Calculated properties

With PBEsol, we obtain for CoRu3Pd4Si4 [I-42m] an energy of formation of -0.41 eV per atom.